First-principles data

DFT-PBEsol gives randomly distributed Si_Ti substitutional defects in titanium disilicide (TiSi₂) [No. 70] (concentration 9% on the titanium sublattice, 2.9 per 100 sites overall) a typical nearest-neighbour Ti–Ti separation of 3.16 Å, a typical nearest-neighbor distance from Ti to Si of 2.53 Å and a typical nearest-neighbour Si–Si separation of 2.50 Å.